hexagonal La2O3 in P-3m1, interstitial O, charge +1, spin 1/2, about Ci symmetry; r2SCAN on HSE06 geometries (remark: this charge is never the stable one); total lanthanum spin population: 0.01 electrons; total oxygen spin population: 0.99 electrons
baddeleyite (zirconia), La incorporated on the Zr sublattice, q = +2, S = 3/2, approximately C1 symmetry; PBEsol on HSE06 geometries (remark: a lower, rearranged state exists); total lanthanum spin population: 0.05 electrons; total oxygen spin population: 3.05 electrons; total zirconium spin population: -0.10 electrons